First-principles data

Calculations on a 2D sheet of Hf2Pt2Se3S5 with DFT (PBEsol) yield an electron affinity of 4.80 eV.